We ran HSE06 hybrid DFT on BaIrH₆ (R3̄m) and found that its magnetization M is 0.1 μ_B/atom.
We ran MACE-MPA-0 (machine-learned potential) on YbHgSn (P63mc) (-2% biaxial strain in the (0001) plane) and found that its volume is 25 Å³ per atom.